Simulation summary

Formula; Space group; Method; Calculated smallest direct gap [eV]
K3ScCl6; Fm-3m, cubic; B3LYP; 5.920